First-principles data

HfZrSi2O8 (space group I-4m2) by DFT-PBE → lattice constant a 6.661 Å, lattice constant c 6.019 Å, density 5.644 g/cm³, mean distance to the nearest neighbour 1.723 Å
ZrNbSi2 (space group Pmmm), at a pressure of 7.5 GPa by DFT-PBE (remark: without LO-TO splitting) → top optical phonon 405 cm⁻¹
Sr2TiPbO6 (space group Amm2) by DFT-r2SCAN → mean electron mass 0.50 electron masses
AgGaSSe (space group P1), P1 atomic arrangement with 67% mixed pairs by RPBE → energy relative to the I212121 order -1.201 meV/atom
HfW2CN2 (space group P3m1), at a pressure of 9 GPa by DFT-r2SCAN → calculated band gap 0.00 eV
BaMgHfTiO6 (space group Pmmm) by DFT-PBEsol → mean electron mass 0.48 electron masses
Cd2SeSO8 (space group Amm2), (001)-plane biaxial strain: -1.6% by PBE+D3(BJ) → calculated smallest direct gap 2.394 eV
BaCaHf2O6 (space group Pmm2) by SevenNet-0 (machine-learned potential) → lowest optical phonon at the zone centre (negative if imaginary) 73.57 cm⁻¹
Li6NbAsO8 (space group P2), +3% [010] uniaxial strain, lateral dimensions fixed by DFT-PBEsol → mean distance to the nearest neighbour 1.939 Å, shortest distance from Li to its first shell of neighbours 1.997 Å, longest distance from Li to its first shell of neighbours 2.556 Å
hexagonal close-packed manganese by DFT-PBE (remark: doubtful) → mean Fermi velocity 2.843 10⁵ m/s
Bi2RuFeO6 (space group R3) by DFT-PBE → volume 12.8 Å³ per atom
InGaS2, 2D sheet, constrained to the InGaSe2 lattice by r2SCAN+SOC (remark: doubtful) → electron affinity 4.78 eV
cubic perovskite cesium cadmium fluoride (space group Pm-3m) by GW (G0W0 from PBE) → calculated smallest direct gap 7.487 eV
forsterite (magnesium orthosilicate) (space group Pnma) by HSE06@PBE → calculated band gap 6.74 eV [expt.: band gap 8.4 eV (forsterite, single crystal)]
TaTiN2 (space group P4/mmm), (001)-plane biaxial strain: +1.6% by revPBE (remark: without LO-TO splitting) → top optical phonon 518 cm⁻¹
Ni2CuAl3 (space group P4mm) by DFT-PBEsol → lattice constant a 3.022 Å, lattice constant c 8.142 Å, density 5.849 g/cm³, mean distance to the nearest neighbour 2.449 Å, shortest distance from Ni to its first shell of neighbours 2.389 Å, longest distance from Ni to its first shell of neighbours 3.022 Å